DFT results

1. La₂CuZn₃ (Pmm2): r2SCAN rigidity modulus 17.2 GPa, Young's modulus of elasticity 47.0 GPa, Poisson ratio 0.37, density 6.73 g/cm³, B 55.2 GPa, Ranganathan–Ostoja-Starzewski anisotropy index 1.6
2. La₃Co₄Ga₂ (C2/m): r2SCAN K0 74 GPa
3. SrAg (Pnma): r2SCAN mean Bader effective charge QB of Sr 1.28 e, mean Bader effective charge QB of Ag -1.28 e
4. Zr₃CSb (Cmcm): r2SCAN K0 142 GPa
5. TlBa₂LaSe₄ (P2/m): r²SCAN+rVV10 electron effective mass mn* (density of states) 0.79 m_e, Nc at room temperature 1.8e+19 cm^-3, splitting between the lowest and second-lowest conduction bands 1.28 eV, effective mass of a hole (m*h) 0.47 m_e, mdh* 0.49 m_e, VB effective density of states at room temperature 8.7e+18 cm^-3
6. La₂Ni₃AuSn₄ (P-4m2), Sn-119 Moessbauer spectrometry: r2SCAN mean IS (vs. CaSnO₃ or SnO₂) 1.71 mm/s
7. BaNi₁₂P₆ (R-3m): r2SCAN real part of the dielectric constant at a wavelength of 633 nm 0.71, optical dielectric constant (imaginary part, 633 nm) 12
8. Y₄CuBi (P2₁/m): r2SCAN resistivity × MFP, worst axis 47.2 ×10⁻¹⁶ Ω m², transport spin polarization -7 %
9. RbTlSr₂I₆ (R3): r²SCAN+rVV10 heat of formation -1.62 eV atom⁻¹
10. BaPdPt₂In₄ (R-3m): r2SCAN heat of formation -0.65 eV atom⁻¹
11. Li₂Mg₂Si₄O₁₁ (P-1): r2SCAN valence-band separation Ev1 − Ev2 0.01 eV
12. SrRhZnIn (R3m): r2SCAN mean atomic volume 24.3 A^3/atom